[ωB97M-V/SMD//B3LYP-D4 with no outer waters] aqueous [RuO(SO4)(H2O)4], octahedral, triplet, ligand bound by 1 sulfuryl O; ligand, in any protonation state: sulfate: Wiberg bond order from Ru to the ligand's sulfuryl O = 0.43, Ru–oxo Wiberg bond index = 1.65, lowest Ru–H2O bond order (Wiberg) = 0.21, largest Ru–water Wiberg bond order = 0.36